First-principles data

Compound & Space group & System & Functional & Result \\
\hline
Cu2BeSiTe4 & I-4 & interstitial H & the study of a defect in HSE06 (with r²SCAN's lattice and size correction) & defect's donor level by HSE06, below the conduction-band bottom 0.99 eV; defect's acceptor level by HSE06, above the valence-band top 0.46 eV; defect's deepest level by HSE06, from the nearer band edge 0.46 eV; formation energy of interstitial H⁺ at the valence-band top, from H2 gas, by HSE06 1.52 eV \\
Pd$_{3}$Rb$_{2}$S$_{4}$ & Fmmm, No. 69 & S vacancy & the study of a defect in HSE06 (with r²SCAN's lattice and size correction) & defect's donor level by HSE06, below the conduction-band bottom 1.77 eV; defect's acceptor level by HSE06, above the valence-band top 2.02 eV; defect's deepest level by HSE06, from the nearer band edge 0.49 eV \\
MgCu$_{2}$SiTe$_{4}$ & Pmn2$_{1}$ & H$_\text{i}$ & the study of a defect in HSE06 (with r²SCAN+rVV10's lattice and size correction) & defect's donor level by HSE06, below the conduction-band bottom 1.24 eV; defect's acceptor level by HSE06, above the valence-band top 0.41 eV; defect's deepest level by HSE06, from the nearer band edge 0.41 eV; formation energy of interstitial H⁺ at the valence-band top, from H2 gas, by HSE06 1.53 eV \\
Hf$_{2}$N$_{3}$O$_{2}$Ta & Cmcm, No. 63 & Al atom occupying a Hf lattice site & the study of a defect in HSE06 (with r²SCAN's lattice and size correction) & defect's donor level by HSE06, below the conduction-band bottom 2.21 eV; defect's acceptor level by HSE06, above the valence-band top 0.81 eV; defect's deepest level by HSE06, from the nearer band edge 0.81 eV \\
SiTe$_{2}$ (silicon ditelluride) & I2$_{1}$3, No. 199 & H interstitial & the study of a defect in HSE06 (with r²SCAN+rVV10's lattice and size correction) & defect's donor level by HSE06, below the conduction-band bottom 1.16 eV; defect's acceptor level by HSE06, above the valence-band top 1.00 eV; defect's deepest level by HSE06, from the nearer band edge 1.00 eV; formation energy of interstitial H⁺ at the valence-band top, from H2 gas, by HSE06 0.83 eV \\
kesterite Cu$_{2}$SiTe$_{4}$Zn & - & H interstitial & the study of a defect in HSE06 (with r²SCAN's lattice and size correction) & defect's donor level by HSE06, below the conduction-band bottom 0.97 eV; defect's acceptor level by HSE06, above the valence-band top 0.45 eV; defect's deepest level by HSE06, from the nearer band edge 0.45 eV; formation energy of interstitial H⁺ at the valence-band top, from H2 gas, by HSE06 1.50 eV \\
Ca$_{2}$SnSrTe$_{4}$ & Fmm2, No. 42 & H interstitial & the study of a defect in HSE06 (with r²SCAN's lattice and size correction) & defect's donor level by HSE06, below the conduction-band bottom 0.79 eV; defect's acceptor level by HSE06, above the valence-band top 0.62 eV; defect's deepest level by HSE06, from the nearer band edge 0.62 eV; formation energy of interstitial H⁺ at the valence-band top, from H2 gas, by HSE06 1.34 eV \\
rock-salt BaO & Fm-3m & Cs on Ba's site & the study of a defect in HSE06 (with r²SCAN's lattice and size correction) & defect's donor level by HSE06, below the conduction-band bottom 3.17 eV; defect's acceptor level by HSE06, above the valence-band top 0.31 eV; defect's deepest level by HSE06, from the nearer band edge 0.31 eV \\
Mg2Cd3ZnO6 & C2/m & O vacancy & the study of a defect in HSE06 (with r²SCAN's lattice and size correction) & defect's donor level by HSE06, below the conduction-band bottom 0.38 eV; distance of the anion vacancy's deepest level from a band edge, by HSE06 0.50 eV \\
As$_{3}$B$_{4}$S$_{4}$ & P-3, No. 147 & H interstitial & the study of a defect in HSE06 (with r²SCAN+rVV10's lattice and size correction) & defect's donor level by HSE06, below the conduction-band bottom 0.94 eV; defect's acceptor level by HSE06, above the valence-band top 1.10 eV; defect's deepest level by HSE06, from the nearer band edge 0.94 eV; formation energy of interstitial H⁺ at the valence-band top, from H2 gas, by HSE06 0.98 eV \\
Cu$_{2}$ScSe$_{2}$Te$_{2}$Y & P3m1, No. 156 & H interstitial & the study of a defect in HSE06 (with r²SCAN's lattice and size correction) & defect's donor level by HSE06, below the conduction-band bottom 1.14 eV; defect's acceptor level by HSE06, above the valence-band top 0.25 eV; defect's deepest level by HSE06, from the nearer band edge 0.25 eV; formation energy of interstitial H⁺ at the valence-band top, from H2 gas, by HSE06 1.48 eV \\
Al2N3H3 & Cmc21 & N vacancy & the study of a defect in HSE06 (on r²SCAN's structures) & defect's donor level by HSE06, below the conduction-band bottom 1.08 eV; defect's acceptor level by HSE06, above the valence-band top 3.84 eV; distance of the anion vacancy's deepest level from a band edge, by HSE06 1.08 eV \\